KPt2Se3 in R-3m by rev-vdW-DF2 → magnetization M 0.0 μB/atom
MgAu₄Sn₅ in P3m1, No. 156 by r2SCAN meta-GGA → magnetization M 0.0 μB/atom